Simulation summary

With r2SCAN+rVV10, we obtain for the reaction [CH2O]* + Hf(NMe2)4 → NMe2* + [CH2O]Hf(NMe2)3* (Hf(NMe2)4 = tetrakis(dimethylamido)hafnium) at a full inhibitor layer of trimethoxy(propyl)silane (bound by Si(nPr)(OMe)3 → SiC5H13O2* + CH2O* + ½ H2; 2.0 per nm²) on clean tungsten (110) surface (lateral cell area: 1.48 nm²) (remark: not checked against measurements; an unconfirmed saddle) a saddle-point energy relative to the isolated reactants of 1.34 eV and an Ea from the adsorbed state of 2.23 eV. With rev-vdW-DF2, we obtain for the reaction between adsorbed Si2H6 and one fluorine adatom yielding surface-bound SiH3SiH2 and HF on the Si-terminated (011) face of IrSi (axes chosen so that b < a < c) (remark: not checked against measurements; an adsorbate has partly split) a reaction energy for separately adsorbed reactants and products of -0.39 eV. With ωB97M-V//ωB97X-D3(BJ), we obtain for the gas-phase dissociative electron attachment e⁻ + ZrCl(OMe) → ZrCl⁻ + OCH3 (remark: not checked against measurements; a ground state's spin is unsure) a 0 K thermochemical limit for the reaction of 4.05 eV. Calculations on an O atom (bonded to 1 In and 2 Ga at 1.89 to 2.14 Å) in non-crystalline InGaZnO4 formed by cooling at 270 kelvin per picosecond (non-defective cell, melt-quench realization 6) with LAK on r2SCAN geometries (remark: such values missed their lab check; a learned potential made the glass) yield a ¹⁷O QCC (C_Q) of 4.95 MHz. Calculations on antisite mixing between the sublattices of AlTi in P4/mmm, #123 (LRO parameter 0.75, ordered = 1, random = 0) with DFT-PBEsol yield a typical spacing from one aluminum atom to the closest other aluminum atom of 2.79 angstrom, a typical interatomic distance from aluminum to the closest titanium atom of 2.78 angstrom and a typical spacing from one titanium atom to the closest other titanium atom of 2.78 angstrom. With r2SCAN-D4//PBE0-D3(BJ), we obtain for the gas-phase reaction BCl3(OMe2) → BCl3 + Me2O (remark: this method missed its lab check) a BDE at 298 K of 46.3 kJ/mol. With HISS, we obtain for F interstitial in amorphous In-Ga-Zn-O (In:Ga:Zn = 3:2:1) (site where it relaxes to a fluoride ion in charge state -1, F coordinated to two In atoms at 2.15 and 2.27 Å, EF at the CBM, relative to ½F2) (remark: a learned potential made the glass; not checked against measurements; one site in one model) an energy required to form the defect in charge state -1 of -3.83 eV. With rev-vdW-DF2, we obtain for Hf_Mo in free-standing monolayer 2H-MoS2 (remark: such values missed their lab check) a trap level Et − Ev (-/2-) of 1.64 eV, a trap depth Ec − Et (-/2-) of 0.09 eV and a CTL (-1/-2) w.r.t. vacuum of -4.52 eV. Calculations on gaseous Cu(NEtMe) (name: (ethylmethylamido)copper) with binary-encounter-Bethe (BEB) theory on Hartree-Fock orbitals with an ωB97M-V threshold (remark: not checked against measurements; Hartree-Fock's electronic state may differ from DFT's) yield an electron-impact ionisation rate coefficient for Maxwellian electrons at kT = 2 eV of 8.7e-16 m³/s, an electron-impact ionisation rate coefficient for Maxwellian electrons at kT = 3 eV of 4.4e-15 m³/s, an electron-impact ionisation rate coefficient for Maxwellian electrons at kT = 5 eV of 2.1e-14 m³/s and an electron-impact ionisation rate coefficient for Maxwellian electrons at kT = 10 eV of 9.7e-14 m³/s. Calculations on S-covered Al(110) at a coverage of 1.1 S atoms/nm², starting from the clean surface (lateral cell area of 0.90 nm²) with r2SCAN+rVV10 yield a mean net atomic charge (Bader) of added S with 2 Al neighbours of -1.51 e and an average S–Al distance for added S with 2 bonded Al neighbours of 2.230 angstrom. With DFT-HSE06, we obtain for wurtzite ZnS doped with 8.33% Mg on the cation sites (fully relaxed, single Zn44Mg4S48 SQS, single domain) (remark: not checked against measurements) a piezoelectric coefficient d33 of 2.3 pm/V, a piezoelectric coefficient d31 of -1.4 pm/V, a piezoelectric coefficient d15 of -3.9 pm/V and a thin-film piezoelectric coefficient d33,f along c, substrate-clamped of 1.45 pm/V. With PBEsol on r2SCAN+rVV10 geometries, we obtain for the layered Ruddlesden-Popper perovskite Sr2TiO4 (I4/mmm film, (001) orientation, biaxial strain of +1%, a ≤ b along the ideal Ruddlesden-Popper axes) (remark: not checked against measurements) a ⟨Z*aa⟩ of Sr of 2.37 e, a mean Born charge of strontium in the b direction of 2.37 e, an average Born effective charge of Sr along the c axis of 2.72 e, a ⟨Z*aa⟩ of Ti of 6.91 e, a mean Born charge of titanium in the b direction of 6.91 e and an average Born effective charge of Ti along the c axis of 5.25 e. With PBEsol on r2SCAN geometries, we obtain for F on O's site (2.4 Å into the amorphous SiO2 from the electrode's outer plane; nearest its centre are F at 0.0 Å, Si at 1.6 Å and Ru at 2.4 Å) in a stack of a-SiO2 between two Ru(0001) contacts (1.1 extra O/nm²) (remark: atoms' shifts narrowly missed their lab check; one small model of the interface) an initial-state contribution to the defect-induced Ru 3d binding-energy shift of an atom 3.7 Å from the defect's center of -0.02 eV, a mean initial-state Ru 3d core-level shift (CLS) in binding energy due to the defect for 2 atoms at 3.8 Å from its centre of -0.03 eV, an initial-state contribution to the defect-induced Si 2p binding-energy shift of an atom 3.8 Å from the defect's center of 0.24 eV, an initial-state contribution to the defect-induced O 1s binding-energy shift of an atom 4.0 Å from the defect's center of 0.17 eV, an initial-state contribution to the defect-induced Si 2p binding-energy shift of an atom 4.1 Å from the defect's center of 0.23 eV and an initial-state contribution to the defect-induced O 1s binding-energy shift of an atom 4.2 Å from the defect's center of 0.21 eV. With rev-vdW-DF2, we obtain for CCHCH2CHCCH2CH2CHO adsorbed on the Ir (111) facet (remark: this method missed its lab check) a formation energy (gas-phase references: CH4, H2O, H2) of 6.50 eV. With scalar-relativistic LDA, we obtain for a two-atom system of uncharged Cu and Y in free space (most stable electronic state found, E = 0 for the dissociated atoms) (remark: not checked against measurements) an interaction energy at a separation of 1.2 Å of 42.91 eV, an interaction energy at a separation of 1.3 Å of 26.33 eV, an interaction energy at a separation of 1.4 Å of 15.89 eV, an interaction energy at a separation of 1.5 Å of 9.327 eV, an interaction energy at a separation of 1.6 Å of 5.206 eV and an interaction energy at a separation of 1.8 Å of 0.681 eV. Calculations on an O vacancy with added N near the interface of amorphous Al2O3 on amorphous InGaZnO4 (0.6 Å into the amorphous Al2O3 from interface 1) with DFT-r2SCAN (remark: one site in one model; the glass itself may hold the carrier; includes a wider rearrangement of the stack; the same calculation in HSE06 missed its lab check) yield a thermodynamic transition level ε(+2/0) relative to the valence band maximum of amorphous InGaZnO4 of 0.84 eV and a thermodynamic transition level ε(+2/-1) relative to the valence band maximum of amorphous InGaZnO4 of 0.86 eV. Calculations on a freestanding 1.51-nm-diameter nanowire oriented along the [2-1-10] direction of Ru in P63/mmc, #194 (36 atoms/cell) with DFT-r2SCAN (remark: this method missed its lab check on elements' work functions; magnetic here, unlike the bulk, perhaps spuriously) yield a work function of 4.73 eV. With DFT-r2SCAN, we obtain for a Zn atom (bonded to 4 O and 1 H; to 5 O without the defect; 2.11 Å from the defect) at an O vacancy holding two H (charge +2; as one H on metal and a hydroxyl; the missing O was bonded to 2 Ga and 2 Zn; nearest metals Ga at 1.8 Å, Zn at 2.2 Å, Ga at 2.3 Å, Zn at 2.5 Å and Ga at 3.2 Å) in non-crystalline Ga-Zn oxide of metal composition Ga:Zn = 5:1 (remark: such values missed their lab check; a learned potential made the glass) a zinc-67 quadrupolar coupling C_Q of 12.5 MHz and a ηQ of 0.29. Calculations on a two-atom system of uncharged Cu and Xe in free space (most stable electronic state found, E = 0 for the dissociated atoms) with scalar-relativistic Hartree-Fock (remark: not checked against measurements) yield an interaction energy at a separation of 0.7 Å of 740.5 eV, an interaction energy at a separation of 0.8 Å of 449.6 eV, an interaction energy at a separation of 0.9 Å of 273.3 eV, an interaction energy at a separation of 1 Å of 168.2 eV, an interaction energy at a separation of 1.1 Å of 105.9 eV and an interaction energy at a separation of 1.2 Å of 68.36 eV. With ωB97X-D3(BJ), we obtain for the transition state of the gas-phase oxidative addition MoCp2 + CH3OH → MoH(CH3O)Cp2 (on the singlet potential energy surface) an absolute frequency of the imaginary mode of 1335 1/cm and a total Hirshfeld charge of the reactant 1 fragment of 0.17 e. With HISS + one-dimensional multiphonon theory with HSE06 coupling, we obtain for Pb substituting for Hf in m-HfO2 (total magnetic moment 1 μB for q = -1 and 0 μB for q = -2) (remark: one charge is never the lowest (negative U); such values missed their lab check badly, and real capture can be far faster) a direct nonradiative multiphonon electron capture cross section at T = 300 K, initial charge state -1 of 1.7e-22 cm². Calculations on a Zn atom (neighbours O at 1.93, 1.94, 1.96 and 2.03 Å; nearest metal Zn at 2.91 Å; 4.52 Å from the defect) at interstitial H (charge 0; as H on metal; nearest metals Zn at 1.7 Å, In at 2.3 Å, In at 2.5 Å, In at 3.1 Å and Zn at 3.2 Å) in amorphous InGaZnO_x (In/Ga/Zn molar ratio 5/1/6) with DFT-r2SCAN (remark: a learned potential made the glass; the structure isn't a minimum in HSE06; this form is never the stable one in HSE06) yield a s-orbital spin population in the atom's PAW sphere of -0.001 electrons, a p-projected spin density integrated over the atomic PAW sphere of 0.001 electrons and a d contribution to the atomic spin moment inside the PAW sphere of 0.007 electrons. With HSE06-D3(BJ)//r2SCAN+rVV10, we obtain for the reaction N-H* + SiH2Cl2 → N-SiHCl2* + H2 (first ligand exchange) on β-Si3N4(0001) with 6.0 NH2 and 6.0 NH per nm² (1.50 nm² cell) (remark: not checked against measurements) an adsorption energy prior to reaction (negative values indicate binding) of -0.66 eV. Calculations on the gas-phase ion-pair formation e⁻ + EtCpH → EtCp⁺ + H⁻ + e⁻ (parent molecule: 1-ethylcyclopentadiene) with PBE0-D3(BJ)//ωB97X-D3(BJ) (remark: not checked against measurements; a ground state's spin is unsure) yield a 0 K thermochemical limit for the reaction of 10.50 eV.